According to PBE, Pt1 Se1 Te1 (#156) has a cell length a of 3.959 Å and a unit-cell edge length c of 5.172 Å.